First-principles data

When a surface O atom (bonded to 2 Hf, and to Hf of the adsorbate; 0.7 Å below the adsorbate-free surface's top heavy atom) beside the adsorbed product of the step O-H* + O-Hf(OMe)3* → (O)2Hf(OMe)2* + MeOH (earlier: Hf(OMe)4 monomer binds at O-H and loses OMe as MeOH) on monoclinic HfO2(-111) hydroxylated to 2.3 bridged and 2.3 terminal OH groups/nm² (coverage 0.76 × 10¹⁴ cm⁻²) is calculated with r2SCAN+rVV10 (remark: the product may have lower forms), the distance from O to its nearest bonded Hf neighbour is 2.11 Å, the longest O–Hf bond length is 2.13 Å and the surface–adsorbate O–Hf bond length is 2.05 Å.